First-principles data

ScInN₂ in P3m1, No. 156, at 8 GPa by DD-RSH-CAM => calculated VBM–CBM gap 2.8 eV
gallium(III) antimonide (GaSb), shear strain of +3.6% between the [001] and [110] directions by HISS => calculated VBM–CBM gap 0.9 eV; vs experimental value: unstrained GaSb (zincblende, F-43m): band gap 0.75 eV (300 K, direct)
KB₂TaO₆ in R3̄, No. 148 by r²SCAN+D3(BJ) => calculated VBM–CBM gap 4.0 eV
Ba3NiO4 in I4/mmm by GGA-PBEsol => calculated VBM–CBM gap 1.4 eV